Simulation summary

the Si vacancy on Ni/Si-terminated δ-Ni2Si(101), ideal cut, lowest-energy termination; GGA-PBEsol (remark: the same calculation in r2SCAN missed its lab check on pure metals' adatoms); migration barrier (along [010]) 1.48 eV; activation energy of diffusion, formation plus migration (along [010], stoichiometric crystal at 300 °C) 2.35 eV